Simulation summary

formula, symmetry, system, theory, valence band maximum below the vacuum level [eV]
Cd₂V₂O₇, C2/m, "(110) surface plane, 16.3 Å film", GGA-PBEsol, 7.18